DFT results

PBE+D3(BJ) run on trigonal C2As2Te (P-3m1, no. 164) finished: cell parameter a = 3.169 Å, unit-cell parameter c = 9.220 Å